Calculated properties

compound; symmetry; system; theory; calculated band gap Eg [eV]
NbMoS3Se; #156; -; SCAN+rVV10; 0.00
Hf4ZnC2S; #187; lattice parameters set to Hf4ZnN2S values; HISS; 0.00